Computed values

DFT-r2SCAN predicts that CaPuN₂ (R3̄m, #166) has a shortest Pu–N bond length of 2.38 Å and a shortest Ca–N bond length of 2.58 Å.

DFT-r2SCAN gives strontium germanate (P2₁/c, #14) a shortest Ge–O bond length of 1.75 Å and a shortest Sr–O bond length of 2.42 Å.

DFT-r2SCAN predicts that Ba₂AlGe₃ (Pmm2, #25) has a shortest Al–Ge bond length of 2.52 Å, a dNN(Ge–Ge) of 2.53 Å and a shortest Ba–Ge bond length of 3.50 Å.

r2SCAN+rVV10 gives Ba₄AuBi₂As₂ (C2/m, #12) a shortest Au–As bond length of 2.50 Å, a dNN(Bi–Bi) of 3.02 Å and a shortest Ba–Au bond length of 3.24 Å.

r2SCAN+rVV10 gives K₂GaSbBr₆ (R3, #146) a shortest Sb–Br bond length of 2.81 Å, a shortest Ga–Br bond length of 2.92 Å and a shortest K–Br bond length of 3.29 Å.

DFT-r2SCAN predicts that Ru₂ZnGe (P4/mmm, #123) has a shortest Ru–Ge bond length of 2.59 Å and a shortest Ru–Zn bond length of 2.59 Å.

DFT-r2SCAN gives Y3Cu2Ag3 (P-62m) a shortest Cu–Ag bond length of 2.82 Å and a shortest Y–Cu bond length of 2.88 Å.

r2SCAN+rVV10 gives NiVSe3 (Ama2) a shortest Ni–Se bond length of 2.26 Å and a shortest V–Se bond length of 2.41 Å.